DFT results

a-InGaZnO4 at a low density of 5.53 g/cm³, O atom (neighbours Ga at 1.85 Å (which has 3 O), Zn at 2.04 Å (5 O), Zn at 2.06 Å (4 O), Zn at 2.09 Å (4 O); 2.77 Å from the defect) at an O vacancy (charge +1; the missing O was bonded to 2 In and 1 Ga; nearest metals Ga at 1.9 Å, In at 1.9 Å, In at 2.5 Å, Zn at 3.2 Å and In at 3.5 Å) by LAK on r2SCAN geometries (remark: not checked against measurements; a learned potential made the glass; this form is never the stable one in HSE06) -> oxygen-17 isotropic hyperfine coupling (HFC) -56.5 MHz, principal ¹⁷O HFCC (smallest in magnitude) -43.3 MHz, principal ¹⁷O hyperfine coupling constant of intermediate magnitude -43.5 MHz, ¹⁷O hyperfine tensor eigenvalue of greatest magnitude -82.6 MHz